Computed values

formula, space group, case, theory, remark, result
Sr6AgCu, P-31c, "platinum replacing silver, 1 in 4", optB88-vdW, -, density of electronic states g(E) within roughly 0.4 eV on either side of the Fermi level 0.814 states/eV per atom
Ba3YFe2O9, P-3m1, "neutral vacant barium site (site 2 of 2), 30-atom cell", PBEsol, -, density of electronic states g(E) within roughly 0.4 eV on either side of the Fermi level 0.260 states/eV per atom; spin polarization near EF -43.08 %; net spin magnetization integrated over the cell 12 μ_B; largest local magnetic moment (spin contribution) 2.165 μ_B
SnPb5S3Te3, Cm, -, HSE06, -, computed bandgap 0.9 eV
Ag3Zn4Al4, P-1, "neutral zinc-on-aluminum antisite (next to 4 Ag, 3 Al and 5 Zn), 33-atom cell, from the pure elements", PBEsol, -, defect formation energy 0.1 eV
ScZrPtPd, -, "slab model of the (110) surface, about 9 Å thick, with Ni for the outermost Pd", HSE06, -, electron work function 3.5 eV
(110) RuNi4Al5 surface, C2/m, 7.7 Å film, WC, doubtful: it includes the strain energy of another functional's geometry, surface energy 2.2 J/m2
ordered CdSn0.5Si0.5As2, I-4, "gallium replacing tin, 1 in 4", PBEsol, -, substitution energy E_sub 0.1 eV
HfMnO4, P2/c, -, HSE06, not the ground state, atomic volume 10 Å³ per atom
Rb2KCoH6, Fm-3m, -, PBEsol+DMFT, -, largest long-lived d-shell local moment in the paramagnetic state 0.000 μ_B; highest instantaneous on-site magnetic moment of the d electrons 1.184 μ_B
Ag3Au3O4, R-3m, -, r2SCAN, -, atomic volume 17 Å³ per atom
ordered FeAsSb0.25P0.75, Cm, -, MS0, -, heat of formation -0.3 eV atom⁻¹
Y3CuAl3Si2, P-62m, -, PBEsol, -, minimum optical phonon frequency ω_min at the Γ point (imaginary modes negative) 125.9 cm⁻¹